With DD-PBE0 + transition-state theory with r²SCAN prefactors, we obtain for interstitial H in amorphous In-Si-Zn oxide (In:Si:Zn = 3:1:2) (145-atom sample no. 1) (remark: a learned potential made the glass; the activation energy is too high, to judge by measurements on In-Ga-Zn oxides) an activation energy of the defect diffusion coefficient, charge +1, 100–400 °C of 1.29 eV and a log10 of the diffusion pre-exponential factor D$_{0}$ in cm²/s, charge state +1, 100 to 400 °C of -1.3.

With harmonic transition-state theory on rev-vdW-DF2, we obtain for the reaction SiH3Cl* → SiH2Cl* + H* on Si-terminated tetragonal WSi2(112) precovered with 6.4 Br per nm² (1.24 nm² cell) (remark: this method missed its lab check on clean surfaces' barriers; the layer has a lower arrangement that the search missed; the surface itself rearranges; the layer rearranges into a higher form than its reference, and a lower one may exist) a log10 of the reactive uptake coefficient at 300 °C, excluding site blocking by the layer of -11.2.